Q: What does DFT-HSE06 give for intermetallic Ag<sub>2</sub>CuAl [P4/mmm, tetragonal] (keeping the Ni<sub>2</sub>CuAl lattice)?
A: The calculated VBM–CBM gap is 0.00 eV.